DFT results

When ordered Hf0.25Zr0.75C (space group #65) is calculated with r2SCAN-L, the DOS within ~0.2 eV of EF is 0.136 states/eV per atom.
When ScZrRuIr (space group #216) is calculated with AM05, the DOS within ~0.2 eV of EF is 0.249 states/eV per atom.
When Pt8NiPd (space group #83) (-0.8% (001) biaxial strain) is calculated with HSE06, the DOS within ~0.2 eV of EF is 0.503 states/eV per atom, the spin polarization P close to the Fermi level is -38.03 % and the largest single-site spin moment (m_max) is 1.460 μB.
We ran AM05 on PdGa (space group #221) and found that its DOS within ~0.2 eV of EF is 0.329 states/eV per atom and its average vF is 8.892 10⁵ m/s.